Computed values

1. Ta3W6Ti2Nb (Immm): PET-OMat-S (machine-learned potential) Voigt–Reuss–Hill shear modulus 52.95 GPa, VRH Young's modulus 146.9 GPa, Hill-averaged Poisson ratio 0.387, longitudinal wave velocity of the polycrystalline aggregate 4.356 km/s, transverse sound velocity v_t of the polycrystalline aggregate 1.871 km/s, θ_D from elastic constants 245.8 K
2. YCd2SbO6 (R3): SevenNet-0 (machine-learned potential) Voigt–Reuss–Hill shear modulus 58.44 GPa, VRH Young's modulus 154.4 GPa, elastic modulus C11 244.4 GPa, elastic modulus C12 126.9 GPa, elastic modulus C13 101.1 GPa, elastic modulus C33 177.2 GPa
3. SrMgAg2 (R-3m): MACE-MPA-0 (machine-learned potential) Voigt–Reuss–Hill shear modulus 16.73 GPa, VRH Young's modulus 42.13 GPa, elastic modulus C11 67.16 GPa, elastic modulus C12 26.20 GPa, elastic modulus C13 14.63 GPa, elastic modulus C33 35.21 GPa
4. Ti6Mo3WAl2 (I4mm): EAM (force field) (remark: doubtful: it relaxed to a cell whose proportions differ from the given one's by over 8%) Voigt–Reuss–Hill shear modulus 55.31 GPa, VRH Young's modulus 146.2 GPa, frequency of the highest optical mode at Γ in the computed cell 289.9 cm^-1, energy relative to the composition-weighted average of Ti3Mo2Al and Ti3W2Al in their P4/mmm forms -0.203 meV/atom, Hill-averaged Poisson ratio 0.322, longitudinal wave velocity of the polycrystalline aggregate 5.623 km/s
5. Rb2Na2SeTe (P4mm): PET-OMAD-S (machine-learned potential) Voigt–Reuss–Hill shear modulus 10.00 GPa, VRH Young's modulus 25.33 GPa, elastic modulus C11 33.09 GPa, elastic modulus C12 6.32 GPa, elastic modulus C13 14.08 GPa, elastic modulus C33 28.24 GPa
6. RuPb2 (I4/mcm): SevenNet-l3i5 (machine-learned potential) Voigt–Reuss–Hill shear modulus 16.51 GPa, VRH Young's modulus 46.47 GPa, elastic modulus C11 99.98 GPa, elastic modulus C12 89.26 GPa, elastic modulus C13 58.96 GPa, elastic modulus C33 139.8 GPa
7. Ag4TiTe4 (I-42m): PET-OMAD-S+D3(BJ) (machine-learned potential) Voigt–Reuss–Hill shear modulus 9.24 GPa, VRH Young's modulus 26.26 GPa, elastic modulus C11 67.64 GPa, elastic modulus C12 46.91 GPa, elastic modulus C13 50.08 GPa, elastic modulus C33 69.92 GPa
8. Cd4ZnS2Se3 (Imm2): PET-OMat-S (machine-learned potential) Voigt–Reuss–Hill shear modulus 17.89 GPa, VRH Young's modulus 47.89 GPa, Hill-averaged Poisson ratio 0.338, longitudinal wave velocity of the polycrystalline aggregate 3.817 km/s, transverse sound velocity v_t of the polycrystalline aggregate 1.887 km/s, θ_D from elastic constants 210.3 K
9. ScAgSiSn (Pmmm): PET-OMat-S (machine-learned potential) Voigt–Reuss–Hill shear modulus 26.19 GPa, VRH Young's modulus 70.50 GPa, Hill-averaged Poisson ratio 0.346, longitudinal wave velocity of the polycrystalline aggregate 4.174 km/s, transverse sound velocity v_t of the polycrystalline aggregate 2.025 km/s, θ_D from elastic constants 251.8 K
10. BeZn5S4Te2 (Cm): DFT-PBEsol Voigt–Reuss–Hill shear modulus 30.27 GPa, VRH Young's modulus 78.88 GPa, Hill-averaged Poisson ratio 0.303, longitudinal wave velocity of the polycrystalline aggregate 4.751 km/s, transverse sound velocity v_t of the polycrystalline aggregate 2.526 km/s
11. MnMo3Co4 (I4/mmm): MACE-MPA-0 (machine-learned potential) Voigt–Reuss–Hill shear modulus 81.76 GPa, VRH Young's modulus 213.7 GPa, frequency of the highest optical mode at Γ in the computed cell 236.7 cm^-1, Hill-averaged Poisson ratio 0.307, longitudinal wave velocity of the polycrystalline aggregate 5.500 km/s, transverse sound velocity v_t of the polycrystalline aggregate 2.904 km/s
12. SrMg2SbBi (P3m1): PET-OMAD-S (machine-learned potential) Voigt–Reuss–Hill shear modulus 22.62 GPa, VRH Young's modulus 56.05 GPa, elastic modulus C11 66.94 GPa, elastic modulus C12 21.94 GPa, elastic modulus C13 22.33 GPa, elastic modulus C33 55.67 GPa
13. Ag3CuIn2 (Pm): PET-OMat-S (machine-learned potential) Voigt–Reuss–Hill shear modulus 20.27 GPa, VRH Young's modulus 55.91 GPa, Hill-averaged Poisson ratio 0.379, longitudinal wave velocity of the polycrystalline aggregate 3.362 km/s, transverse sound velocity v_t of the polycrystalline aggregate 1.483 km/s, θ_D from elastic constants 188.3 K
14. Mg2BeHg3Te6 (P3m1): DFT-PBEsol Voigt–Reuss–Hill shear modulus 13.42 GPa, VRH Young's modulus 36.34 GPa, elastic modulus C11 59.81 GPa, elastic modulus C12 31.80 GPa, elastic modulus C13 29.31 GPa, elastic modulus C33 73.64 GPa
15. Zn3CdGa2P2N8 (P1): PET-MAD-S 1.6 (machine-learned potential) Voigt–Reuss–Hill shear modulus 93.57 GPa, VRH Young's modulus 239.5 GPa, Hill-averaged Poisson ratio 0.280, longitudinal wave velocity of the polycrystalline aggregate 7.236 km/s, transverse sound velocity v_t of the polycrystalline aggregate 4.002 km/s, θ_D from elastic constants 596.0 K
16. NbMoSi (Ima2): PET-MAD-S 1.6 (machine-learned potential) Voigt–Reuss–Hill shear modulus 117.3 GPa, VRH Young's modulus 290.9 GPa, Hill-averaged Poisson ratio 0.240, longitudinal wave velocity of the polycrystalline aggregate 6.614 km/s, transverse sound velocity v_t of the polycrystalline aggregate 3.867 km/s, θ_D from elastic constants 514.2 K
17. Cu2HgCl3I (P1): GFN1-xTB (tight binding) Voigt–Reuss–Hill shear modulus 8.44 GPa, VRH Young's modulus 22.05 GPa, frequency of the highest optical mode at Γ in the computed cell 252.0 cm^-1, Hill-averaged Poisson ratio 0.306, longitudinal wave velocity of the polycrystalline aggregate 2.497 km/s, transverse sound velocity v_t of the polycrystalline aggregate 1.319 km/s
18. KNa2Sb (Fm-3m): PBEsol+D3(BJ) Voigt–Reuss–Hill shear modulus 18.37 GPa, VRH Young's modulus 43.57 GPa, elastic modulus C11 39.05 GPa, elastic modulus C12 15.16 GPa, elastic modulus C44 24.51 GPa
19. MgCo2In (Fm-3m): SevenNet-l3i5 (machine-learned potential) Voigt–Reuss–Hill shear modulus 28.16 GPa, VRH Young's modulus 78.17 GPa, elastic modulus C11 133.5 GPa, elastic modulus C12 107.4 GPa, elastic modulus C44 46.76 GPa, Hill-averaged Poisson ratio 0.388
20. Ca2PbSe3 (P-3m1): PET-OMAD-S (machine-learned potential) Voigt–Reuss–Hill shear modulus 30.30 GPa, VRH Young's modulus 75.18 GPa, elastic modulus C11 83.97 GPa, elastic modulus C12 25.48 GPa, elastic modulus C13 33.69 GPa, elastic modulus C33 81.00 GPa
21. In3GaAlN5 (R3m): DFT-PBEsol Voigt–Reuss–Hill shear modulus 66.11 GPa, VRH Young's modulus 173.3 GPa, elastic modulus C11 254.1 GPa, elastic modulus C12 101.0 GPa, elastic modulus C13 88.54 GPa
22. TaW (P4/nmm): PET-OMAD-S (machine-learned potential) Voigt–Reuss–Hill shear modulus 75.70 GPa, VRH Young's modulus 204.4 GPa, elastic modulus C11 335.8 GPa, elastic modulus C12 185.8 GPa, elastic modulus C13 174.1 GPa, elastic modulus C33 307.7 GPa
23. WS2O (P6/mmm): PET-MAD-S 1.6 (machine-learned potential) Voigt–Reuss–Hill shear modulus 66.51 GPa, VRH Young's modulus 165.3 GPa, elastic modulus C11 199.8 GPa, elastic modulus C12 56.09 GPa, elastic modulus C13 18.04 GPa, elastic modulus C33 410.0 GPa
24. MnSTe (F-43m): PET-OMat-S (machine-learned potential) Voigt–Reuss–Hill shear modulus 31.12 GPa, VRH Young's modulus 78.16 GPa, elastic modulus C11 89.15 GPa, elastic modulus C12 35.41 GPa, elastic modulus C44 34.33 GPa, Hill-averaged Poisson ratio 0.256
25. Mg2CdHgTe4 (P3m1): SevenNet-l3i5+D3(BJ) (machine-learned potential) Voigt–Reuss–Hill shear modulus 9.86 GPa, VRH Young's modulus 27.18 GPa, elastic modulus C11 49.75 GPa, elastic modulus C12 33.05 GPa, elastic modulus C13 27.65 GPa, elastic modulus C33 60.43 GPa
26. Pb5S4Se (I4/mmm): DFT-PBEsol Voigt–Reuss–Hill shear modulus 32.21 GPa, VRH Young's modulus 81.62 GPa, elastic modulus C11 99.58 GPa, elastic modulus C12 60.79 GPa, elastic modulus C13 14.79 GPa
27. BaOsAsO6 (P312): DFT-PBEsol (remark: not the ground state; doubtful) Voigt–Reuss–Hill shear modulus 20.77 GPa, VRH Young's modulus 58.34 GPa, elastic modulus C11 185.8 GPa, elastic modulus C12 138.3 GPa, elastic modulus C13 55.77 GPa, elastic modulus C33 114.7 GPa
28. LuScN2 (Cmmm): PET-OMAD-S (machine-learned potential) Voigt–Reuss–Hill shear modulus 155.7 GPa, VRH Young's modulus 372.5 GPa, Hill-averaged Poisson ratio 0.197, longitudinal wave velocity of the polycrystalline aggregate 6.909 km/s, transverse sound velocity v_t of the polycrystalline aggregate 4.246 km/s, θ_D from elastic constants 610.7 K
29. Al2Nb4MoW5 (Cm): PET-MAD-S 1.6 (machine-learned potential) Voigt–Reuss–Hill shear modulus 73.76 GPa, VRH Young's modulus 196.1 GPa, frequency of the highest optical mode at Γ in the computed cell 326.6 cm^-1, energy relative to the composition-weighted average of AlNb2Mo3 and AlNb2W3 in their Cmmm forms 4.626 meV/atom, Hill-averaged Poisson ratio 0.329, longitudinal wave velocity of the polycrystalline aggregate 4.863 km/s
30. Ba2Zn2Sb2O (P6_3/mmc): PET-OMAD-S (machine-learned potential) Voigt–Reuss–Hill shear modulus 26.73 GPa, VRH Young's modulus 67.42 GPa, elastic modulus C11 85.65 GPa, elastic modulus C12 42.51 GPa, elastic modulus C13 27.90 GPa, elastic modulus C33 64.55 GPa
31. BaSrAgBi (F-43m): MACE-MPA-0 (machine-learned potential) Voigt–Reuss–Hill shear modulus 12.61 GPa, VRH Young's modulus 32.33 GPa, elastic modulus C11 46.56 GPa, elastic modulus C12 13.76 GPa, elastic modulus C44 10.57 GPa, Hill-averaged Poisson ratio 0.282
32. TaNb3C2N2 (P-6m2): PET-OMat-S (machine-learned potential) Voigt–Reuss–Hill shear modulus 148.6 GPa, VRH Young's modulus 382.6 GPa, elastic modulus C11 519.5 GPa, elastic modulus C12 190.2 GPa, elastic modulus C13 185.8 GPa, elastic modulus C33 538.8 GPa